DFT results

The C$_{B}$–V$_{B}$ complex in cubic BN (charge -1, spin 1/2, about Cs symmetry, nucleus: B with 4 N at 1.48 to 1.60 Å, 3.05 Å from the atom with the most spin, mean of 2 alike) was studied in PBEsol on HSE06 geometries, where its isotropic ¹¹B hyperfine coupling a equals -3.60 MHz, its axial ¹¹B hyperfine coupling b (A∥ = a + 2b) equals 0.70 MHz, its quadrupole coupling eQVzz/h of ¹¹B equals -1.09 MHz and its net spin on the atom (in its Voronoi cell) equals 0.000 electrons.